DFT results

Within unimolecular rate theory on ωB97M(2)//PBE0-D3(BJ), gaseous Al(dmap)I2 (10 Pa in 100 Pa of N2, dmap: 1-dimethylamino-2-propoxide) (remark: the same calculation in ωB97M-V missed its lab check on main-group rates) is found to have a log10(k_tot/s⁻¹) for one-step unimolecular decomposition at 100 °C of -23.4, a log10(k_tot/s⁻¹) for one-step unimolecular decomposition at 200 °C of -15.4, a log10(k_tot/s⁻¹) for one-step unimolecular decomposition at 300 °C of -10.1, a log10(k_tot/s⁻¹) for one-step unimolecular decomposition at 400 °C of -6.1 and a temperature needed for one-step unimolecular decomposition at a total rate of 0.01 s⁻¹ of 530 °C.

Within unimolecular rate theory on r²SCAN-D4//PBE0-D3(BJ), gaseous Al(N(CH3)2)(CH3)2 (10 Pa in 100 Pa of N2) (remark: the same calculation in ωB97M-V missed its lab check on main-group rates) is found to have a log10(k_tot/s⁻¹) for one-step unimolecular decomposition at 100 °C of -8.1, a log10(k_tot/s⁻¹) for one-step unimolecular decomposition at 200 °C of -3.3, a log10(k_tot/s⁻¹) for one-step unimolecular decomposition at 300 °C of -0.3, a log10(k_tot/s⁻¹) for one-step unimolecular decomposition at 400 °C of 1.8 and a temperature needed for one-step unimolecular decomposition at a total rate of 0.01 s⁻¹ of 240 °C.

gaseous Al(CH3CH(CH2)CH3)2(acac) (10 Pa in 100 Pa of N2, acac: acetylacetonate) was studied in unimolecular rate theory on ωB97M-V//PBE0-D3(BJ) (remark: this method missed its lab check on main-group rates), where its log10(k_tot/s⁻¹) for one-step unimolecular decomposition at 100 °C equals -15.3, its log10(k_tot/s⁻¹) for one-step unimolecular decomposition at 200 °C equals -9.2, its log10(k_tot/s⁻¹) for one-step unimolecular decomposition at 300 °C equals -5.2, its log10(k_tot/s⁻¹) for one-step unimolecular decomposition at 400 °C equals -2.3 and its temperature needed for one-step unimolecular decomposition at a total rate of 0.01 s⁻¹ equals 410 °C.

gaseous CH3C(NH)NH2 (p = 10 Pa, p(N₂) = 100 Pa) was studied in unimolecular rate theory on ωB97M-V//PBE0-D3(BJ) (remark: this method missed its lab check on main-group rates; faster routes may be missing), where its log10(k_tot/s⁻¹) for one-step unimolecular decomposition at 100 °C equals -24.3, its log10(k_tot/s⁻¹) for one-step unimolecular decomposition at 200 °C equals -16.4, its log10(k_tot/s⁻¹) for one-step unimolecular decomposition at 300 °C equals -11.2, its log10(k_tot/s⁻¹) for one-step unimolecular decomposition at 400 °C equals -7.6 and its temperature needed for one-step unimolecular decomposition at a total rate of 0.01 s⁻¹ equals 645 °C.

gaseous Zn(C2H5)F (10 Pa in 100 Pa of N2) was studied in unimolecular rate theory on CCSD(T)//PBE0-D3(BJ) (remark: the same calculation in ωB97M-V missed its lab check on main-group rates), where its log10(k_tot/s⁻¹) for one-step unimolecular decomposition at 100 °C equals -19.4, its log10(k_tot/s⁻¹) for one-step unimolecular decomposition at 200 °C equals -12.6, its log10(k_tot/s⁻¹) for one-step unimolecular decomposition at 300 °C equals -8.1, its log10(k_tot/s⁻¹) for one-step unimolecular decomposition at 400 °C equals -4.9 and its temperature needed for one-step unimolecular decomposition at a total rate of 0.01 s⁻¹ equals 525 °C.

gaseous AlHF2 (p = 10 Pa, p(N₂) = 100 Pa) was studied in unimolecular rate theory on PBE0-D3(BJ) (remark: the same calculation in ωB97M-V missed its lab check on main-group rates), where its log10(k_tot/s⁻¹) for one-step unimolecular decomposition at 100 °C equals -29.2, its log10(k_tot/s⁻¹) for one-step unimolecular decomposition at 200 °C equals -20.5, its log10(k_tot/s⁻¹) for one-step unimolecular decomposition at 300 °C equals -15.0 and its log10(k_tot/s⁻¹) for one-step unimolecular decomposition at 400 °C equals -11.1.

Within unimolecular rate theory on r²SCAN-D4//PBE0-D3(BJ), gaseous CH2CCHC(CH2)OH (10 Pa in 100 Pa of N2) (remark: the same calculation in ωB97M-V missed its lab check on main-group rates; faster routes may be missing) is found to have a log10(k_tot/s⁻¹) for one-step unimolecular decomposition at 100 °C of -25.8, a log10(k_tot/s⁻¹) for one-step unimolecular decomposition at 200 °C of -17.6, a log10(k_tot/s⁻¹) for one-step unimolecular decomposition at 300 °C of -12.1, a log10(k_tot/s⁻¹) for one-step unimolecular decomposition at 400 °C of -8.1 and a temperature needed for one-step unimolecular decomposition at a total rate of 0.01 s⁻¹ of 620 °C.

Within unimolecular rate theory on ωB97M(2)//PBE0-D3(BJ), gaseous Al(N(CH3)2)2(CH3) (p = 10 Pa, p(N₂) = 100 Pa) (remark: the same calculation in ωB97M-V missed its lab check on main-group rates) is found to have a log10(k_tot/s⁻¹) for one-step unimolecular decomposition at 100 °C of -12.5, a log10(k_tot/s⁻¹) for one-step unimolecular decomposition at 200 °C of -7.1, a log10(k_tot/s⁻¹) for one-step unimolecular decomposition at 300 °C of -3.5, a log10(k_tot/s⁻¹) for one-step unimolecular decomposition at 400 °C of -1.1 and a temperature needed for one-step unimolecular decomposition at a total rate of 0.01 s⁻¹ of 360 °C.